Computed values

[PBEsol ΔSCF on r²SCAN+rVV10 geometries] (2×2)-O_hcp/Ru(0001) at θ_O = 0.25, surface Ru atom (bonded to 9 Ru, and to C of the adsorbate; 1.2 Å below the adsorbate-free surface's top heavy atom; one of 3 alike) beside reacted hexafluorobutadiene (split into F (on Ru) and C4F5 (on O and Ru)), coverage 0.99 per nm² (remark: its lab check passed, but had no case like this; other products may be lower): Ru 3d5/2 core-level binding energy relative to E_F (calibrated against one experimental peak) = 279.85 eV, Ru 3d5/2 relative binding energy (substrate line set to zero) = -0.14 eV